DFT results

1,2,4-triazole adsorbed on a-SiO2 (4.1 OH/nm²) (1.45 nm² cell, gas at 10 Pa) was studied in transition-state theory on optB88-vdW//r²SCAN+rVV10 (remark: not checked against measurements; one patch of a glass that a learned potential made; the slab has a lower form), where its log10 θ_eq of the intact molecule at 250 °C, neglecting reactions equals -1.0. Within transition-state theory on r²SCAN+rVV10, RuO4 adsorbed on a full inhibitor layer of trimethylamine (bound by NMe3 → C3H8N* + ½ H2; 3.2 per nm²), less one molecule per cell, on bare (0001) face of ruthenium (1.57 nm² cell, gas at 10 Pa) (remark: not checked against measurements; with estimated vibrations) is found to have a log10 θ_eq of the intact molecule at 250 °C, neglecting reactions of 0.0.